Calculated properties

Compound & Case & Functional & Remark & Result \\
\hline
gaseous GaMe(iPr) & name: isopropyl(methyl)gallium & binary-encounter-Bethe (BEB) theory on G0W0 levels//ωB97X-D3(BJ) & this method missed its lab check & total electron ionization (EI) cross-section maximum 16.0 Å² \\
amorphous In-Zn mixed oxide with a molar In-to-Zn ratio of 5:1 & O atom (bonded to 4 In; 3.91 Å from the defect) at interstitial H (charge -1; as a hydroxyl; nearest metals Zn at 2.5 Å, Zn at 2.6 Å, In at 2.7 Å, In at 2.7 Å and In at 2.8 Å) & DFT (r2SCAN) & such values missed their lab check; a learned potential made the glass; it may ionize in a larger cell; metals trap two of the electrons, and in HSE06 such forms are almost never as stable as charge +1 & ¹⁷O quadrupole coupling constant (C_Q) 2.41 MHz; electric-field-gradient (EFG) asymmetry η 0.63 \\